According to r2SCAN+rVV10, monoclinic TlSr2AsTe4 (Cm, No. 8) has a density of 5.69 g/cm^3, an energy above the convex hull of competing phases of 48 meV/atom and an atomization energy per atom of 3.46 eV atom⁻¹.
According to optB86b-vdW, monoclinic ZnIn2Se2S2 (C2, No. 5) has a density of 4.82 g/cm^3 and an energy above the convex hull of competing phases of 11 meV/atom.
At the r2SCAN+rVV10 level, orthorhombic BaPdSb2 (Cmcm, No. 63) shows a magnetic moment of 0.00 μ_B/atom.
According to r2SCAN+rVV10, trigonal TlLaGeCl6 (P3, No. 143) has a lowest optical phonon frequency at Γ of 21 cm⁻¹, a maximum zone-center phonon frequency with LO-TO splitting of 301 cm⁻¹ and a mean polar phonon frequency of 48 cm⁻¹.
At the HSE06 level, orthorhombic rubidium metaarsenite (RbAsO2) (Pbcm, No. 57) shows a calculated band-gap energy of 5.18 eV.
At the r2SCAN+rVV10 level, Cu2Au2Sn5 (R3m) shows a calculated band-gap energy of 0.00 eV.
According to HSE06, rhombohedral barium aluminum niobate (Ba2AlNbO6) (R-3m, No. 166) has a calculated smallest direct gap of 4.22 eV.
At the PBEsol, for the best-conducting or the mean polarisation level, ThCr2Si2-type LaIr2Si2 (wavelength: 633, thickness: 10) shows an energy of the first plasmon for the polarisation of highest conductivity or averaged over polarisations of 15.54 eV.
According to r2SCAN, hexagonal Sr3MnN3 (P6_3/m, No. 176) has a mean atomic volume of 19.0 A^3/atom.
According to r2SCAN, tetragonal LaPtGa3 (I4mm, No. 107) has a density of 9.00 g/cm^3, an energy above the convex hull of competing phases of 8 meV/atom, an atomization energy per atom of 4.54 eV atom⁻¹ and a DOS(E_F) of 0.43 per eV per atom.
According to HSE06, Ag3TeI (Pc) has a calculated smallest direct gap of 1.50 eV.
According to PBEsol, rhombohedral Li3Cu2P2 (R-3m, No. 166) has a line resistivity at 8 nm linewidth and 300 K (square cross-section) of 22.7 μΩ cm.
According to r2SCAN, tetragonal LuPd2Au (P4/mmm, No. 123) has a bulk resistivity at room temperature of 9.8 μΩ cm.
According to r2SCAN+rVV10, tetragonal LuTe4 (P4/nmm, No. 129) has a formation energy of -0.72 eV atom⁻¹.
According to optB86b-vdW, GeBrCl4 (P-3) has a mean atomic volume of 35.7 A^3/atom.
At the r2SCAN+rVV10 level, trigonal Sn3TeI2Br2 (P-3m1, No. 164) shows a density of 5.20 g/cm^3, an energy above the convex hull of competing phases of 42 meV/atom and an atomization energy per atom of 2.89 eV atom⁻¹.